Computed values

Compound  Space group  System  Theory  Remark  Result
rutile osmium dioxide  -  V_O^{0}, 24-atom supercell  DFT (PBEsol)  -  N(E) within ~0.4 eV of E_F 0.649 states/eV per atom
LaIrP  I41md  -  DFT (PBEsol)  -  N(E) within ~0.4 eV of E_F 0.610 states/eV per atom
AuCu3-type LuPd3  -  Ti_Lu, 25% Ti doping  r2SCAN+SOC  doubtful  N(E) within ~0.4 eV of E_F 0.388 states/eV per atom
Ta2WTiSi4  Pmm2  Nb_Ta (next to 6 Si, 2 Ta and 4 W), 1-in-8 replacement  DFT (PBE)  -  N(E) within ~0.4 eV of E_F 0.495 states/eV per atom
PdCu3  R-3m  Zn_Pd, 25% Zn doping, -1% biaxial strain in the (111) plane  r2SCAN meta-GGA  -  N(E) within ~0.4 eV of E_F 0.270 states/eV per atom
MoSiC2  P3m1  P_C (next to 4 Mo), 1-in-16 replacement  revPBE  -  N(E) within ~0.4 eV of E_F 0.381 states/eV per atom
Heusler FeCo2Ge  Fm-3m  Ni_Co, 1-in-16 replacement  SCAN  -  N(E) within ~0.4 eV of E_F 0.304 states/eV per atom; spin polarization around the Fermi energy 1.13 %; net spin magnetization integrated over the cell 47.83 μB; largest on-site spin moment 3.110 μB
GaAl6  C2/m  -  DFT (PBEsol)  -  N(E) within ~0.4 eV of E_F 0.392 states/eV per atom
Be12Ti  C2/m  V_Be^{0} (10-fold site), 26-atom supercell  DFT (PBEsol)  -  N(E) within ~0.4 eV of E_F 0.222 states/eV per atom
Ga2SbBi  R3m  V_Ga^{0} (next to 1 Bi and 3 Sb), 28-atom supercell  DFT-LDA  -  N(E) within ~0.4 eV of E_F 0.317 states/eV per atom
Ta3SeS5  -  sheet  DFT (PBE)  doubtful  N(E) within ~0.4 eV of E_F 0.617 states/eV per atom
WGeSi  Fmm2  -  r2SCAN meta-GGA  -  N(E) within ~0.4 eV of E_F 0.163 states/eV per atom